Calculated properties

RhTe2 (space group Pa-3), r2SCAN structure; r2SCAN + SOC + Boltzmann transport with a constant relaxation time (remark: the same calculation in r2SCAN missed its lab check on Hall coefficients for a constant mean free path); ordinary weak-field Hall coefficient at 295 K (negative if electron-like): -3.69 ×10⁻¹⁰ m³/C
Nb3Al2N (space group P4132), r2SCAN structure; PBEsol + Boltzmann transport with a constant relaxation time (remark: the same calculation in r2SCAN missed its lab check on Hall coefficients for a constant mean free path); ordinary weak-field Hall coefficient at 295 K (negative if electron-like): -3.01 ×10⁻¹⁰ m³/C
LiAg2Ge (space group Fm-3m, no. 225); PBEsol + Boltzmann transport with electron-phonon scattering (remark: the same calculation in r2SCAN missed its lab check on Hall coefficients for a constant mean free path); ordinary weak-field Hall coefficient at 295 K (negative if electron-like): 1.20 ×10⁻¹⁰ m³/C; phonon-limited Hall mobility at 295 K: 11 cm²/(V s)
AlB2-type TiB2 (space group P6/mmm), r2SCAN structure; HSE06 + Boltzmann transport with a constant relaxation time (remark: the same calculation in r2SCAN missed its lab check on Hall coefficients for a constant mean free path); ordinary weak-field Hall coefficient at 295 K (negative if electron-like) (field along a): -27.0 ×10⁻¹⁰ m³/C; ordinary weak-field Hall coefficient at 295 K (negative if electron-like) (field along c): -17.8 ×10⁻¹⁰ m³/C; ordinary weak-field Hall coefficient at 295 K (negative if electron-like) (averaged over directions): -23.9 ×10⁻¹⁰ m³/C
fcc barium, r2SCAN structure; HSE06 + Boltzmann transport with a constant mean free path (remark: the same calculation in r2SCAN missed its lab check; this method found a gap on its coarse mesh, which may be false; the lattice has imaginary phonons at 295 K in one or more functionals); ordinary weak-field Hall coefficient at 295 K (negative if electron-like): 41.0 ×10⁻¹⁰ m³/C
La3ZrSb5 (space group P6_3/mcm, no. 193), r2SCAN structure; PBEsol + Boltzmann transport with a constant relaxation time (remark: the same calculation in r2SCAN missed its lab check on Hall coefficients for a constant mean free path; without dispersion, so weakly bound layers or chains may lie too far apart; may not be converged; so anisotropic that a polycrystal's value can lie far from the mean); ordinary weak-field Hall coefficient at 295 K (negative if electron-like) (field along a): 10.2 ×10⁻¹⁰ m³/C; ordinary weak-field Hall coefficient at 295 K (negative if electron-like) (field along c): -8.88 ×10⁻¹⁰ m³/C; ordinary weak-field Hall coefficient at 295 K (negative if electron-like) (averaged over directions): 3.81 ×10⁻¹⁰ m³/C
antiperovskite La3InN (space group Pm-3m, no. 221), r2SCAN structure; r2SCAN + Boltzmann transport with a constant mean free path (remark: this method missed its lab check; without dispersion, so weakly bound layers or chains may lie too far apart); ordinary weak-field Hall coefficient at 295 K (negative if electron-like): -2.69 ×10⁻¹⁰ m³/C
Ca5Pb3 (space group P6_3/mcm, no. 193), r2SCAN structure; PBEsol + Boltzmann transport with a constant mean free path (remark: the same calculation in r2SCAN missed its lab check; so anisotropic that a polycrystal's value can lie far from the mean); ordinary weak-field Hall coefficient at 295 K (negative if electron-like) (field along a): 1.97 ×10⁻¹⁰ m³/C; ordinary weak-field Hall coefficient at 295 K (negative if electron-like) (field along c): -31.7 ×10⁻¹⁰ m³/C; ordinary weak-field Hall coefficient at 295 K (negative if electron-like) (averaged over directions): -9.24 ×10⁻¹⁰ m³/C
Heusler Ni2VGa, r2SCAN structure; r2SCAN + Boltzmann transport with a constant relaxation time (remark: this method missed its lab check on Hall coefficients for a constant mean free path; the lattice has imaginary phonons at 295 K in one or more functionals); ordinary weak-field Hall coefficient at 295 K (negative if electron-like): 1.36 ×10⁻¹⁰ m³/C
Sc2Ni2Sn (space group P4/mbm, no. 127), r2SCAN structure; LAK + Boltzmann transport with a constant mean free path (remark: the same calculation in r2SCAN missed its lab check; the mean Hall coefficient's sign depends on the scattering that is assumed; so anisotropic that a polycrystal's value can lie far from the mean); ordinary weak-field Hall coefficient at 295 K (negative if electron-like) (field along a): -0.284 ×10⁻¹⁰ m³/C; ordinary weak-field Hall coefficient at 295 K (negative if electron-like) (field along c): -7.29 ×10⁻¹⁰ m³/C; ordinary weak-field Hall coefficient at 295 K (negative if electron-like) (averaged over directions): -2.62 ×10⁻¹⁰ m³/C
Rh (rhodium metal) (space group Fm-3m, no. 225), r2SCAN structure; HSE06 + Boltzmann transport with a constant mean free path (remark: the same calculation in r2SCAN missed its lab check); ordinary weak-field Hall coefficient at 295 K (negative if electron-like): -0.026 ×10⁻¹⁰ m³/C
FeB-type zirconium monosilicide, r2SCAN structure, axes b < c < a; r2SCAN + SOC + Boltzmann transport with a constant mean free path (remark: the same calculation in r2SCAN missed its lab check; a component's sign depends on the scattering that is assumed); ordinary weak-field Hall coefficient at 295 K (negative if electron-like) (field along a): -7.82 ×10⁻¹⁰ m³/C; ordinary weak-field Hall coefficient at 295 K (negative if electron-like) (field along b): -21.5 ×10⁻¹⁰ m³/C; ordinary weak-field Hall coefficient at 295 K (negative if electron-like) (field along c): 0.608 ×10⁻¹⁰ m³/C; ordinary weak-field Hall coefficient at 295 K (negative if electron-like) (averaged over directions): -9.59 ×10⁻¹⁰ m³/C
HfRh3B (space group Pm-3m, no. 221), r2SCAN structure; r2SCAN + Boltzmann transport with a constant mean free path (remark: this method missed its lab check; its Fermi surface is small, so slight doping could change this greatly; it has a gap, or nearly one, in some functional, so may be no metal; the mean Hall coefficient's sign depends on the scattering that is assumed; the bands' parts of the mean Hall coefficient nearly cancel, so unequal scattering could change even its sign); ordinary weak-field Hall coefficient at 295 K (negative if electron-like): -160 ×10⁻¹⁰ m³/C
Li2PtGa (space group F-43m, no. 216), r2SCAN structure; LAK + Boltzmann transport with a constant mean free path (remark: the same calculation in r2SCAN missed its lab check; the mean Hall coefficient's sign depends on the scattering that is assumed); ordinary weak-field Hall coefficient at 295 K (negative if electron-like): -0.272 ×10⁻¹⁰ m³/C
Pt2Si3 (space group P6_3/mmc, no. 194), r2SCAN structure; LAK + Boltzmann transport with a constant relaxation time (remark: the same calculation in r2SCAN missed its lab check on Hall coefficients for a constant mean free path); ordinary weak-field Hall coefficient at 295 K (negative if electron-like) (field along a): 3.79 ×10⁻¹⁰ m³/C; ordinary weak-field Hall coefficient at 295 K (negative if electron-like) (field along c): 1.44 ×10⁻¹⁰ m³/C; ordinary weak-field Hall coefficient at 295 K (negative if electron-like) (averaged over directions): 3.01 ×10⁻¹⁰ m³/C
La2CuGe6 (space group Amm2), r2SCAN structure, axes b < a < c; HSE06 + Boltzmann transport with a constant relaxation time (remark: the same calculation in r2SCAN missed its lab check on Hall coefficients for a constant mean free path; so anisotropic that a polycrystal's value can lie far from the mean); ordinary weak-field Hall coefficient at 295 K (negative if electron-like) (field along a): 5.56 ×10⁻¹⁰ m³/C; ordinary weak-field Hall coefficient at 295 K (negative if electron-like) (field along b): 11.5 ×10⁻¹⁰ m³/C; ordinary weak-field Hall coefficient at 295 K (negative if electron-like) (field along c): 3.05 ×10⁻¹⁰ m³/C; ordinary weak-field Hall coefficient at 295 K (negative if electron-like) (averaged over directions): 6.70 ×10⁻¹⁰ m³/C